Calculated properties

| compound | symmetry | system | functional | remark | highest optical phonon frequency at Γ [cm^-1] |
|---|---|---|---|---|---|
| CdHgTe2 | #115 | +1% biaxial strain in the (100) plane | PBEsol | without LO-TO splitting | 144 |